Computed values

We ran r²SCAN on interstitial O near the interface of amorphous Al2O3 on amorphous InGaZn4O7 (0.1 Å into the amorphous Al2O3 from interface 1, bonded to 2 O at charge +2, bonded to 2 Al + 3 Zn at charge -2) (remark: one site in one model; includes a wider rearrangement of the stack; the defect moves or rebonds away from this site; not converged with the cell's size; the same calculation in HSE06 missed its lab check) and found that its Hubbard U of the defect level, U_eff, with q = -1 as the middle charge state is 0.65 eV.

We ran B2GP-PLYP-D3(BJ)//ωB97X-D3(BJ) on the gas-phase dissociative electron attachment e⁻ + Sc(NEtMe)2(OH) → Sc(NEtMe)2⁻ + OH (remark: not checked against measurements) and found that its thermochemical threshold at 0 K is 5.03 eV.

We ran rev-vdW-DF2//r2SCAN+rVV10 on the reaction Pb* + 2 F* + pyridine(g) → Pb vacancy + PbF2(py)(g) (py = pyridine) at a top Pb atom (originally bonded to 7 F) on β-PbF2(111) (1.35 nm² cell) (remark: not checked against measurements; the vacancy's form may be peculiar to r2SCAN+rVV10) and found that its overall reaction energy per atom removed is 2.42 eV.

We ran HISS on the complex formed by an aluminum dopant on a silicon site and an arsenic dopant on a silicon site in α-quartz SiO2 (No. 154) (net spin moment: 0 μB for charge 0, 1 μB for charge -1) (remark: one charge is never the lowest (negative U); such barriers missed their lab check, and real ones can be far lower) and found that its classical electron-capture energy barrier from the crossing of the configuration-coordinate curves, initial charge 0 is 0.03 eV, its Eb (Marcus), electron capture, q = 0 is 0.02 eV, its classical activation energy for hole capture at charge -1, from the CC diagram is 2.12 eV and its ΔEb for h⁺ capture (Marcus), initial charge state -1 is 1.10 eV.

When the reaction W* + CO(g) → W(CO)(g) at the added W atom (originally bonded to 4 W) on adatom-bearing W(110) (A = 1.77 nm² per surface cell) is calculated with r2SCAN+rVV10 (remark: not checked against measurements), the overall reaction energy per atom removed is 5.83 eV.

We ran HSE06-D3(BJ)//r2SCAN+rVV10 on the ligand transfer F* + B(NMe2)3 → NMe2* + BF(NMe2)2, which hands NMe2 to a top Ga atom (originally bonded to 3 F and 2 O) on fluorinated beta-Ga2O3(010), 11.6 F/nm² (A = 1.37 nm² per surface cell) (remark: r2SCAN+rVV10 missed its lab check on barriers; a lower path may exist; the surface is metastable, as it has a lower form) and found that its intrinsic activation energy (relative to the adsorbed reactant) is 0.83 eV, its saddle-point energy relative to the separated reactants is -0.39 eV and its reverse activation barrier relative to the adsorbed products is 1.36 eV.

When the complex formed by a boron dopant on a magnesium site and a lithium dopant on a magnesium site in MgO (No. 225) (charge +1, spin 1/2, about Cs symmetry, nucleus: B with 3 O at 1.39 to 1.42 Å, 2 Mg at 2.41 Å and 1 Li at 2.44 Å, part of the defect, 2.79 Å from the atom with the most spin) is calculated with HSE (remark: HSE06, which gave the structure, may spread the hole too far), the e²qQ/h for ¹¹B is 3.48 MHz, the quadrupolar asymmetry parameter ηQ is 0.14, the Voronoi spin population of the atom is -0.002 electrons and the p-orbital spin population in the atom's PAW sphere is -0.001 electrons.

We ran HSE on a technetium dopant on a gallium site in InGaZnO4 (No. 10) (Ga and Zn ordered in rows, charge +1, spin 3/2, about Cs symmetry, nucleus: Ga with 5 O at 1.86 to 2.21 Å, 3.41 Å from the atom with the most spin, mean of 2 alike) (remark: the isotropic part lacks core polarization) and found that its isotropic hyperfine parameter a(⁶⁹Ga) is 41.0 MHz and its ⁶⁹Ga anisotropic hyperfine parameter b (A∥ = a + 2b) is 1.80 MHz.

When the decomposition of adsorbed SiClF3 to adsorbed SiF3 and adsorbed Cl on silicon-terminated HfSi(210) (indexed with b < c < a) is calculated with rev-vdW-DF2, the transition-state Si–Cl bond length for the bond being broken is 2.08 Å, the abs(ν_imag) at the TS, rigid slab is 74 cm⁻¹, the total net Bader charge of the adsorbed species in the TS geometry is -0.30 e and the ZPVE correction to the forward barrier height is -0.02 eV.

When wurtzite GaN with Zn on 4.17% of the cation sites and Sn on 4.17% of the cation sites (stress-free, one quasi-random Ga44Zn2Sn2N48 cell, lowest unconstrained path found for polarization reversal in 48 formula units) is calculated with GGA-PBEsol (remark: not checked against measurements), the switching barrier Eb is 108.1 meV per formula unit.

We ran r2SCAN on HSE06 geometries on Sb on Ga's site in zinc-blende GaP (F-43m) (charge -1, spin 1/2, about C3v symmetry, nucleus: P with 3 Ga at 2.32 to 2.35 Å and 1 Sb at 2.59 Å, 2.59 Å from the atom with the most spin, mean of 3 alike) and found that its Voronoi spin population of the atom is 0.057 electrons.

When vacancy-mediated palladium diffusion in NbN (No. 187) (substituting for Nb, as a complex with a vacant Nb site) is calculated with optB86b-vdW on r2SCAN geometries (remark: not checked against measurements), the solute–vacancy binding energy (positive = attractive) is 0.16 eV.

We ran RPBE on r2SCAN geometries on the recoil ejection of Mo from the surface of surface obtained by adding 3.6 F atoms per nm² to bare Mo(110) (θ = 0° kick along the outward normal to Mo, anchored by 10 Mo-Mo and 1 Mo-F bonds, 1.43 Å below the highest atom, 0.84 nm² cell, 0 K) (remark: the same calculation in r2SCAN missed its lab check on differences between elements' cohesive energies) and found that its single-point removal energy of neutral Mo with no geometry optimization is 6.81 eV.

When a carbon dopant on a zinc site in zinc-blende ZnSe (No. 216) (with 1 × 10²⁰ cm⁻³ of charge-neutral defects) is calculated with HSE06 (partly with r2SCAN force constants) + T-matrix and Boltzmann transport (remark: the same calculation in r2SCAN missed its lab check; from a small supercell, whose images affect the defect strongly), the average inverse relaxation time for phonon-defect scattering at 0.5 THz (mass term only) is 0.012 ns⁻¹, the average inverse relaxation time for phonon-defect scattering at 1 THz (mass term only) is 0.23 ns⁻¹, the average inverse relaxation time for phonon-defect scattering at 1.5 THz (mass term only) is 1.6 ns⁻¹, the average inverse relaxation time for phonon-defect scattering at 2 THz (mass term only) is 8.8 ns⁻¹ and the average inverse relaxation time for phonon-defect scattering at 3 THz (mass term only) is 46 ns⁻¹.

When the recoil ejection of SiF from the surface of β-Si3N4(0001) with 6.0 NH2 and 6.0 NH per nm², then modified (NH2 replaced by F: 0.7 per nm²) (kick along the outward normal to the group SiF as a whole, which has 3 Si-N bonds to the surface and whose Si lies 2.32 Å below the highest atom, 1.50 nm² cell at 0 K, one trajectory after a recoil of 21.81 eV) is calculated with r2SCAN molecular dynamics, the m(SiF) within the atomic spheres at t = 5.73 fs is 0.00 μ_B, the m(SiF) within the atomic spheres at t = 11.62 fs is 0.00 μ_B, the m(SiF) within the atomic spheres at t = 18.99 fs is 0.20 μ_B, the m(SiF) within the atomic spheres at t = 27.11 fs is 0.30 μ_B, the m(SiF) within the atomic spheres at t = 37.54 fs is 0.05 μ_B and the m(SiF) within the atomic spheres at t = 47.81 fs is 0.01 μ_B.

When solid Sr(C5Me5)2(thf)2 (molecular crystal, space group C2/c, 4 formula units per primitive cell) is calculated with r2SCAN-D4//rev-vdW-DF2 (remark: the same calculation in rev-vdW-DF2 missed its lab check on differences between like compounds), the ΔH_subl at T = 298 K is 156.8 kJ/mol.

We ran r2SCAN+rVV10 on a single Hf adatom on clean RuAl(110) (remark: this method missed its lab check on barriers; the slab's magnetism may be an artefact) and found that its lowest hopping diffusion barrier is 1.395 eV.

We ran harmonic transition-state theory on RPBE//rev-vdW-DF2 on CO2* → CO* + O* on Ru(10-15) precovered with 8.9 × 10¹⁴ CO cm⁻² (lateral cell area: 1.35 nm²) (remark: the layer rearranges into a higher form than its reference, and a lower one may exist; the search may have missed a lower arrangement of the layer; any barrier to entering the layer is left out) and found that its decadic logarithm of the reactive sticking coefficient at 300 °C in the absence of blocking by the layer is -18.5.

We ran HSE on the complex formed by substitutional arsenic and substitutional magnesium in diamond (C) (charge 0, spin 1/2, about C3v symmetry, nucleus: C with 4 C at 1.53 to 1.54 Å, 6.1 Å from the atom with the most spin, mean of 3 alike) and found that its principal ¹³C hyperfine coupling constant of smallest magnitude is 6.05 MHz, its A(¹³C) principal value (second largest in magnitude) is 6.13 MHz, its ¹³C hyperfine tensor eigenvalue with the largest absolute value is 8.34 MHz and its core-polarization correction to the ¹³C Fermi-contact hyperfine coupling is -0.61 MHz.

When the reaction 1/2 O2(g) → O(surface) on dimerized Ge(100)-(2×1) surface with one Cl per dimer atom, after 6.3 O/nm² are adsorbed (A = 1.28 nm² per surface cell) is calculated with RPBE//r2SCAN+rVV10 (remark: r2SCAN+rVV10 missed its lab check on metals; a rebuilt layer, which a real surface needn't reach), the average reaction energy from zero to this coverage is -1.94 eV and the mean differential reaction energy over the coverage step from 3.1 per nm² to this coverage is -2.09 eV.

When the third activated complex of the reaction in which an aqueous HF2⁻ ion breaks the hafnium–oxygen bond of the HfO2 model compound Hf(OH)3-OHf(OH)3 (4 further explicit waters, etchant at 1 mol/L, a path on which the metal first binds the new group; at this point: Hf-O breaks) is calculated with B3LYP-D4/C-PCM, the hafnium–oxygen separation along the bond to the leaving group is 2.940 Å and the imaginary frequency magnitude is 101 cm⁻¹.

We ran DD-PBE0 on HSE06 geometries on the complex formed by a zinc dopant on an aluminum site and a zinc dopant on an aluminum site in alpha-Al2O3 (charge 0, spin 1, about Ci symmetry, nucleus: Al with 6 O at 1.84 to 2.00 Å, 1.85 Å from the atom with the most spin, mean of 2 alike) (remark: HSE06, which gave the structure, may spread the hole too far) and found that its ²⁷Al CQ is 2.13 MHz and its Voronoi spin population of the atom is -0.006 electrons.

We ran HSE on a boron dopant on a phosphorus site in GaAl3P4 (No. 215) (atomically ordered alloy) and found that its closest boron–gallium distance, charge state 0 is 2.13 Å, its distance of the B atom from the lattice site, charge 0 is 0.07 Å, its closest boron–gallium distance, charge state -1 is 2.08 Å, its distance of the B atom from the lattice site, charge -1 is 0.09 Å, its closest boron–gallium distance, charge state -2 is 2.05 Å and its distance of the B atom from the lattice site, charge -2 is 0.01 Å.

When Y on Zr's site next to a vacancy of O in monoclinic ZrO2 (P21/c) (charge 0, spin 1/2, on the O site with 3 Zr at a mean 2.09 Å, about C1 symmetry, nucleus: Y with 6 O at 2.16 to 2.29 Å, part of the defect, 4.08 Å from the atom with the most spin) is calculated with r2SCAN on HSE06 geometries (remark: hardly checked against measurements for such a metal; the isotropic part lacks core polarization), the isotropic part of the ⁸⁹Y hyperfine tensor is -38.2 MHz and the axial component b of the ⁸⁹Y hyperfine tensor (where A∥ = a + 2b) is -4.40 MHz.

When H2 on NiSi(111), Ni/Si-terminated, precovered with EtCp at 1.9 nm⁻² (lateral cell area: 1.54 nm²) is calculated with optB88-vdW//rev-vdW-DF2 (remark: the same calculation in rev-vdW-DF2 missed its lab check on clean surfaces), the chemisorption or physisorption energy (negative if bound) is -0.12 eV.

When F migration along the fcc Rh Σ11 (113)[1-10] symmetric tilt GB is calculated with GGA-PBEsol (remark: the same calculation in r2SCAN missed its lab check), the energy change on segregation from the lowest-energy site in bulk Rh (negative if energetically favourable) is -0.79 eV.

We ran r2SCAN on HSE06 geometries on Be on Al's site next to Zn on Al's site in wurtzite AlN (P63mc) (charge +1, spin 3/2, about Cs symmetry, nucleus: Al with 4 N at 1.87 to 1.90 Å, 1.89 Å from the atom with the most spin, mean of 2 alike) (remark: a lower, rearranged state exists; a state with opposed spins is lower; the ground state is unsure; the isotropic part lacks core polarization) and found that its ²⁷Al isotropic hyperfine coupling constant is -9.13 MHz and its ²⁷Al dipolar hyperfine coupling b (A∥ = a_iso + 2b) is 0.29 MHz.

When a Ga atom (bonded to 4 O; to 5 O without the defect; 2.16 Å from the defect) at an O vacancy (charge 0; the missing O was bonded to 2 In and 2 Ga; nearest metals Ga at 1.0 Å, Ga at 2.2 Å, In at 2.2 Å, In at 2.8 Å and Ga at 3.2 Å) in amorphous In-Ga oxide (In:Ga = 1:5) is calculated with r²SCAN (remark: such values missed their lab check; a learned potential made the glass), the gallium-71 quadrupolar coupling C_Q is 21.8 MHz and the ηQ is 0.23.

We ran DD-PBE0 on HSE06 geometries on the complex formed by a magnesium dopant on a boron site and a vacant nitrogen site in BN (No. 216) (charge +1, spin 1/2, about C3v symmetry, nucleus: B with 4 N at 1.54 to 1.61 Å, 2.37 Å from the atom with the most spin, mean of 6 alike) and found that its isotropic component of the boron-11 hyperfine interaction is 5.33 MHz, its A_dip(¹¹B) (A∥ = A_iso + 2A_dip) is 1.01 MHz, its e²qQ/h for ¹¹B is 0.80 MHz and its Voronoi spin population of the atom is 0.007 electrons.

When a (10-10)-oriented surface of MoC (No. 187) (WC-type, stepped cut, slab 17.7 Å, a × b = 5.64 × 5.82 Å, one face, C 2.32 Å deeper than the outermost atom) is calculated with r²SCAN, the partial charge from Bader analysis is -1.32 e and the d_min(C-Mo) is 2.181 Å.

When the reaction Si-H + HCl → Si-Cl + H2 of one molecule with one Si-H bond in hydrogenated amorphous silicon carbonitride (a-SiCN:H, 21 at.% H, Si46N32C26H28 cell) (single representative bond, r = 1.5 Å, attacked Si: r(Si-H) = 1.50 Å, r(Si-C) = 1.82/1.84/1.88 Å, leaving H: bound to 1 Si) is calculated with r2SCAN on r2SCAN+rVV10 geometries (remark: barely checked against measurements; the glass is a bond-switching model; other bonds change too; this glass's gap and easiest reactions may be those of defects; probably about 0.2 eV too low, to judge by coupled cluster on molecules), the relative TS energy ΔETS (w.r.t. the gas-phase reactant and guest-free glass) is 1.62 eV and the reaction barrier measured from the molecule's most stable state beside the bond is 0.56 eV.

We ran r2SCAN ΔSCF on r2SCAN+rVV10 geometries on a surface Ir atom (bonded to 9 Ir, and to C of the adsorbate; level with the adsorbate-free surface's top heavy atom) beside the adsorbed product of the step C5H5* → C5H4* + H* (earlier: Cp is adsorbed alone) on Ir(111) (clean surface) (at a coverage of 0.98/nm²) (remark: its lab check passed, but had no case like this; the product may have lower forms) and found that its BE(Ir 4f7/2) relative to the Fermi edge with single-line experimental calibration is 60.62 eV, its ΔEB(Ir 4f7/2) relative to the substrate line is -0.19 eV, its Ir 4f7/2 XPS shift due to initial-state effects, measured from the substrate's own peak is -0.32 eV and its final-state contribution to the Ir 4f7/2 core-level shift relative to the substrate peak is 0.13 eV.